Calculated properties

| crystal | symmetry | case | experiment | method | remark | result |
|---|---|---|---|---|---|---|
| chalcopyrite BeSiAs2 | I-42d | - | - | r²SCAN | - | total (electronic + ionic) dielectric constant ε0 for screening of a point charge 10.6 |
| Ga2Al4O8(O2) | Pnnm | Hg at the Al position (Hg_{Al}) | - | the study of a defect in DD-RSH-CAM (in r2SCAN's lattice) | - | DD-RSH-CAM donor transition level below the conduction band minimum 5.73 eV; DD-RSH-CAM acceptor transition level of the defect relative to the valence band maximum 3.40 eV; depth of the deepest CTL from the closest band edge (DD-RSH-CAM functional) 3.40 eV |
| chalcostibite copper antimony disulphide | - | - | density = 4.95 g/cm³ (chalcostibite, natural mineral) | r²SCAN | - | theoretical density 4.93 g cm⁻³; decomposition energy (negative if stable) 7 meV/atom; cohesive energy 3.41 eV per atom |
| BaTeS3 | Pnma | - | - | DD-r2SCANH with spin-orbit coupling | - | calculated E_gap 3.0 eV |
| Ba3Sb2O8 | R-3m | - | - | HSE06 | - | minimum vertical separation between the two lowest conduction bands near the CBM (HSE06, up to 5 eV) 1.06 eV |
| HfZrC2 | R-3m | (10-14) face | - | r²SCAN | on (10−14), N next to Hf, H to C and Hf | r²SCAN barrier height ΔE‡ for dissociating adsorbed NH3 0.86 eV; Ea(NH3(g) dissociative adsorption, r2SCAN) 0.02 eV; DFT-r2SCAN transition-state energy for bond cleavage in NH3 0.021 eV |
| FeNbTe2 | P21/c | ISPIN = 1 | - | r2SCAN+rVV10 | - | formation enthalpy -0.2 eV per atom |
| BaCaSi | Pnma | - | - | r2SCAN+rVV10 | - | shear modulus G 21 GPa; E-modulus 52 GPa |